Calculated properties

When Ti at the Σ13 (320)[001] symmetric tilt grain boundary in fcc Cu (1.45 solute atoms per nm²) is calculated with r2SCAN (remark: this method missed its lab check), the segregation energy at the most stable site, relative to the most stable site in bulk Cu (negative = bound) is -0.57 eV.